surface reaction cyclo[C(CH2CH3)(O)CHCHCHCH](ads) → EtCp(ads) + O(ads) on Rh(111) / optB88-vdW//rev-vdW-DF2 (remark: not checked against measurements) / surface reaction energy ΔE, each adsorbate in its own cell: -1.00 eV
dissociation of adsorbed CH2CHC into adsorbed CHCHC and H on the Ni/Si-terminated NiSi(111) surface / RPBE//rev-vdW-DF2 (remark: not checked against measurements) / surface reaction energy ΔE, each adsorbate in its own cell: -0.19 eV
SiOCH model surface of methylated a-SiO2 (2.8 Si-CH3/nm², 1.4 OH/nm²), reaction HCOOH → CH2O2(CH3)* (in which the surface's Si-C bond parts, with what it took from the surface in brackets), slab cell with a surface area of 1.45 nm² / rev-vdW-DF2//r2SCAN+rVV10 (remark: not checked against measurements; one patch of a glass that a learned potential made; the slab may have a lower form) / reaction energy to the adsorbed products, relative to the separated reactants: -1.00 eV
Langmuir–Hinshelwood step Al(CH3)3* + MoOF4* → Al(CH3)3F* + MoOF3* on Mo(110) / r2SCAN+rVV10//rev-vdW-DF2 (remark: this method puts whole depositions too far uphill) / surface reaction energy ΔE, each adsorbate in its own cell: -0.34 eV
bond scission of adsorbed CH2CO that gives CH2C* and O* on cobalt (0001) / optB88-vdW//rev-vdW-DF2 (remark: not checked against measurements) / surface reaction energy ΔE, each adsorbate in its own cell: -0.78 eV
H/Si(001)-(2×1) with ε∥ = +1.5%, reaction Ge (second layer) + Si (top layer) → Ge (top layer) + Si (second layer) (direct exchange between the top two layers; the two bonded atoms swap places directly, with no adatom or vacancy to help), lateral cell area of 2.44 nm² / HSE06-D3(BJ)//r2SCAN+rVV10 with a ωB97M-V cluster correction (remark: not checked against measurements; a bare dimer is flat rather than buckled in some state; on this stretched face a flat dimer may be lower) / reaction energy: 0.15 eV
the reaction RuO3(OH)* + H* → RuO3* + H2O* on Ru(10-15) / optB88-vdW//rev-vdW-DF2 (remark: this method puts whole depositions too far uphill) / surface reaction energy ΔE, each adsorbate in its own cell: 0.20 eV
the reaction CH3C(C)C* → CH3CC* + C* on Ir(111) / rev-vdW-DF2 (remark: not checked against measurements) / surface reaction energy ΔE, each adsorbate in its own cell: 0.09 eV
dissociation of adsorbed CH3O into adsorbed HCHO and H on the N/Ti-terminated TiN(100) surface / RPBE//rev-vdW-DF2 (remark: not checked against measurements) / surface reaction energy ΔE, each adsorbate in its own cell: 1.44 eV
otherwise H-terminated Si(001)-(2×1), reaction PH2* + H* → PH* + H2(g) (elimination from an adsorbed fragment; the group's H leaves with the other site's H, and its P atom bonds to that site) at neighbouring atoms of two dimers in one row (Si-PH2 and Si-H), lateral cell area of 2.36 nm² / HSE06-D3(BJ)//r2SCAN+rVV10 with a CCSD(T) cluster correction (remark: not checked against measurements) / energy of reaction to the separated products: 1.69 eV / reaction energy, final state = products on the surface before desorption: 1.62 eV / desorption energy E_des (gaseous product): 0.07 eV
amorphous HfO2 film surface with an areal OH density of 6.7/nm², reaction [C4H10O3P]H* + HfCl4 → [C4H10O3P]HfCl3* + HCl at a full inhibitor layer of butylphosphonic acid (bound by BuPO3H2 + OH* → PC4H10O3* + H2O; 3.3 per nm²), slab cell with a surface area of 1.19 nm² / optB88-vdW//r2SCAN+rVV10 (remark: not checked against measurements; one patch of a glass that a learned potential made; the separated products may be too high) / overall reaction energy, separated reactants to separated products: -0.70 eV
2×1 reconstruction of the clean Ge(001) surface, reaction SiCl2(g) → SiCl2* (addition to dangling bonds; the Si atom bridges the two sites) at the two atoms of one dimer (bare Ge and bare Ge), lateral cell area of 2.56 nm² / r2SCAN+rVV10 (remark: not checked against measurements) / overall reaction energy, from the separated reactants to the product: -2.24 eV
the reaction cyclo[CH(SiH2)CHCHCHCH]* → cyclo[CH(SiH)CHCHCHCH]* + H* on Ru/Si-terminated CsCl-type RuSi(110) / rev-vdW-DF2 (remark: not checked against measurements) / surface reaction energy ΔE, each adsorbate in its own cell: 0.17 eV
reaction Co(Cp)* + H* → Co* + CpH* on Si-terminated CoSi2(111) / r2SCAN+rVV10//rev-vdW-DF2 (remark: this method puts whole depositions too far uphill) / surface reaction energy ΔE, each adsorbate in its own cell: 0.89 eV
CHCCH* → CHC* + CH* on Si-terminated IrSi(011) (lattice parameters b < a < c) / RPBE//rev-vdW-DF2 (remark: not checked against measurements) / surface reaction energy ΔE, each adsorbate in its own cell: 0.95 eV
reaction chain-C6* → CCCCC* + C* on Ni-terminated δ-Ni2Si(100) (axes b < a < c), chain-C6: a chain of bare carbon atoms / optB88-vdW//rev-vdW-DF2 (remark: not checked against measurements) / surface reaction energy ΔE, each adsorbate in its own cell: 1.01 eV
bare Cu(111), reaction Hf(NEtMe)4 → Hf(NEtMe)3* + NEtMe* (Hf(NEtMe)4 = tetrakis(ethylmethylamido)hafnium) at a full inhibitor layer of acetylacetone (enol) (bound by Hacac → C5H7O2* + ½ H2; 2.7 per nm²), 1.48 nm² cell / r2SCAN+rVV10 (remark: not checked against measurements; a product has no bond to the surface, and might desorb; includes a rearrangement of the surface; the inhibitors move aside, over an unknown barrier) / reaction energy to the adsorbed products, relative to the separated reactants: -1.71 eV
AlF* and CH3CH(CH2)CH3* formation from Al(CH3CH(CH2)CH3)F* on the CoAl(110) surface terminated by aluminum and cobalt / r2SCAN+rVV10//rev-vdW-DF2 (remark: this method puts whole depositions too far uphill; the slab's lower magnetic state isn't used) / surface reaction energy ΔE, each adsorbate in its own cell: -0.49 eV
Cu2O(100) with 5.6 bridging OH per 100 Å² (model for the native oxide on copper), reaction O-H* + Hf(MeCp)2Me(OMe) → O-Hf(MeCp)2Me* + MeOH (Hf(MeCp)2Me(OMe) = methoxo(methyl)bis(methylcyclopentadienyl)hafnium), slab cell with a surface area of 1.43 nm² / rev-vdW-DF2//r2SCAN+rVV10 (remark: not checked against measurements) / reaction energy to the adsorbed products, relative to the separated reactants: -0.49 eV / overall reaction energy, separated reactants to separated products: -0.21 eV / desorption energy E_des of the gas-phase product: 0.28 eV
dissociation of adsorbed CH2C into adsorbed CHC and H on the Al/Sc-terminated Al3Sc(111) surface / rev-vdW-DF2 (remark: not checked against measurements) / surface reaction energy ΔE, each adsorbate in its own cell: 0.20 eV
clean (110) surface of tungsten, reaction MoO2Cl2 → MoO2Cl* + Cl* at a full inhibitor layer of butylphosphonic acid (bound by BuPO3H2 → PC4H10O3* + ½ H2; 5.4 per nm²), slab cell with a surface area of 1.48 nm² / r2SCAN+rVV10 (remark: not checked against measurements; a product has no bond to the surface, and might desorb; includes a rearrangement of the surface; the inhibitors move aside, over an unknown barrier) / reaction energy to the adsorbed products, relative to the separated reactants: -0.77 eV
F-doped silicon oxide (SiOF) with 7 at.% F (amorphous Si36F8O68 model), reaction Si-O + NH3 → Si-NH2 + H-O of one molecule with one Si-O bond, one bond chosen as representative, 1.62 Å long, coordination 4 O at the attacked Si and 2 Si at the leaving O, angle at that O 141° / rev-vdW-DF2 on r2SCAN+rVV10 geometries (remark: the same calculation in r2SCAN+rVV10 missed its lab check on reaction energies; the glass is a bond-switching model) / E(product) − E(empty glass) − E(free molecule): 0.81 eV
elementary step TiI4* + AlCl2* → AlCl2I* + TiI3* on Al-terminated Al3Ti(110) / r2SCAN+rVV10//rev-vdW-DF2 (remark: this method puts whole depositions too far uphill; may include the slab's own magnetism) / surface reaction energy ΔE, each adsorbate in its own cell: -0.12 eV
hydroxylated monoclinic ZrO2(-111), with 2.3 terminal OH, 2.3 bridging OH and 2.3 H2O per nm², reaction O-H* + GaMe3 → O-GaMe2* + CH4 (first ligand exchange), 1.33 nm² cell / ωB97M-V//r2SCAN+rVV10 (remark: not checked against measurements) / reaction energy ΔE, separated reactants → separated products: -2.05 eV / ΔE_rxn from the separated reactants to the adsorbed products, prior to desorption: -2.35 eV / desorption energy E_des (gaseous product): 0.30 eV